Calculated properties

With r2SCAN+SOC, we obtain for Ge substituting for C (site 3 of 5) in WTi2Si2C5 (R3m) (1 in 20) an average DOS within approximately ±0.4 eV of the Fermi level of 0.286 states/eV per atom.

Calculations on Au2Pd2V (I4/mmm) with r2SCAN+D3(BJ) yield an average DOS within approximately ±0.4 eV of the Fermi level of 0.754 states/eV per atom.

Calculations on a Pb_Ag center (site 6 of 7) in Ag7Pd5SbSn3 (Pm) (substitution level 1/14) with SOGGA yield an average DOS within approximately ±0.4 eV of the Fermi level of 0.378 states/eV per atom.

With vdW-DF-C09, we obtain for Al substituting for In (8-fold site) in IrIn3 (P42/mnm) (1 in 24) an average DOS within approximately ±0.4 eV of the Fermi level of 0.302 states/eV per atom.

Calculations on a Co_Ir center in CuIrPdTi (F-43m) (substitution level 1/8) with optPBE-vdW yield an average DOS within approximately ±0.4 eV of the Fermi level of 0.415 states/eV per atom, a spin polarisation near the Fermi level of 0.76 %, a total magnetization of the cell of 0.162 μ_B and a largest atomic spin magnetic moment of 0.261 μ_B.

With AM05, we obtain for a C_S center (site 2 of 2) in ordered Hf0.5Zr1.5S3 (C2/m) (substitution level 1/18) (remark: doubtful: the cells may differ in a second way, such as a distortion that only some of them made, so their differences needn't come from the stated change) an average DOS within approximately ±0.4 eV of the Fermi level of 0.366 states/eV per atom.

Calculations on a neutral Ru_In center in In2Ru (P4/mmm) (24-atom supercell) with HSE06 yield an average DOS within approximately ±0.4 eV of the Fermi level of 0.399 states/eV per atom.

With PBEsol, we obtain for Au substituting for Rh in SrRhZnIn (R3m) (1 in 8) an average DOS within approximately ±0.4 eV of the Fermi level of 0.567 states/eV per atom.

With rVV10, we obtain for a neutral V_Se center in S3SeSnTa (P3m1) (24-atom supercell) an average DOS within approximately ±0.4 eV of the Fermi level of 0.302 states/eV per atom.

With r2SCAN, we obtain for a Ta_Zr center (8-fold site) in Pb3TeZr5 (P63/mcm) (substitution level 1/20) an average DOS within approximately ±0.4 eV of the Fermi level of 0.492 states/eV per atom.

With BEEF-vdW, we obtain for Al2Fe5Ga (I4/mmm) an average DOS within approximately ±0.4 eV of the Fermi level of 1.028 states/eV per atom, a spin polarisation near the Fermi level of -31.14 % and a largest atomic spin magnetic moment of 2.220 μ_B.

Calculations on ZrTiTe4 (P2/m) with LDA yield an average DOS within approximately ±0.4 eV of the Fermi level of 0.446 states/eV per atom.

Calculations on a Se_Te center (8-fold site) in Co2Te2Y7 (Imm2) (substitution level 1/6) with r2SCAN+rVV10+SOC yield an average DOS within approximately ±0.4 eV of the Fermi level of 0.844 states/eV per atom.

With r2SCAN, we obtain for a neutral V_Cd center in CCdTi2 MAX phase (32-atom supercell) an average DOS within approximately ±0.4 eV of the Fermi level of 0.603 states/eV per atom.

Calculations on a neutral V_Pt center (next to 4 Fe, 6 Ni and 2 Pt) in Fe2Ni3Pt3 (F222) (32-atom supercell) with r2SCAN yield an average DOS within approximately ±0.4 eV of the Fermi level of 0.573 states/eV per atom, a spin polarisation near the Fermi level of -47.97 %, a total magnetization of the cell of 40.49 μ_B and a largest atomic spin magnetic moment of 3.438 μ_B.

With HSE06, we obtain for Co4Ni2PdPt5 (P1) an average DOS within approximately ±0.4 eV of the Fermi level of 0.287 states/eV per atom, a spin polarisation near the Fermi level of -11.55 % and a largest atomic spin magnetic moment of 2.270 μ_B.